Simulation summary

Task: estimate the MACE-MPA-0 (machine-learned potential) result for a (110)-oriented inverse Heusler CoFe₂Ge surface (film thickness 8.0 Å).
Answer: surface energy 1.79 J/m²

Task: estimate the DFT (PBEsol) result for a (100)-oriented HfS₈Sn₂Zr surface (I4̄m2) (film thickness 4.2 Å).
Answer: surface energy 0.38 J/m²

Task: estimate the HISS result for a (112̄0)-oriented CSc₃ surface (R3̄m) (film thickness 6.5 Å) (remark: doubtful: it includes the strain energy of another functional's geometry).
Answer: surface energy 1.56 J/m²

Q: What does PET-OMat-S (machine-learned potential) give for a (110)-oriented Co₂Ga₃Mn surface (P4/mmm) (film thickness 5.9 Å)?
A: The surface energy is 1.39 J/m².

Q: What does DFT (PBEsol) give for a (001)-oriented AlSe₈V₄ surface (F4̄3m) (film thickness 15.1 Å)?
A: The surface energy is 0.35 J/m².

Q: What does r²SCAN+SOC give for the (10-10) surface of HfPo (P63/mmc) (12.8 Å film) (remark: doubtful: it includes the strain energy of another functional's geometry)?
A: The surface energy is -0.13 J/m².

Q: What does DFT (PBEsol) give for a (100)-oriented Al₃As₃In₂P₂ surface (Imm2) (film thickness 8.1 Å)?
A: The surface energy is 0.72 J/m².

Task: estimate the hybrid DFT (HSE06) result for a (010)-oriented Ir₂Si surface (Pnma) (film thickness 4.0 Å) (remark: doubtful: it includes the strain energy of another functional's geometry).
Answer: surface energy 2.63 J/m²

Task: estimate the hybrid DFT (HSE06) result for a (110)-oriented FNiO₂ surface (C222₁) (film thickness 7.9 Å) (remark: doubtful: it includes the strain energy of another functional's geometry).
Answer: surface energy -1.39 J/m²

Task: estimate the DFT (LDA) result for a (101̄0)-oriented AlPd₄ZnZr₂ surface (P3̄m1) (film thickness 7.4 Å) (remark: doubtful: it includes the strain energy of another functional's geometry).
Answer: surface energy 2.30 J/m²

Q: What does DFT (r2SCAN) give for a (010)-oriented Al₅Co₆Ga surface (Cmmm) (film thickness 18.0 Å)?
A: The surface energy is 2.38 J/m².

Task: estimate the MS-PBEl result for a (100)-oriented Ag₂GeO₃ surface (Cmc2₁) (film thickness 14.5 Å) (remark: doubtful: it includes the strain energy of another functional's geometry).
Answer: surface energy 0.10 J/m²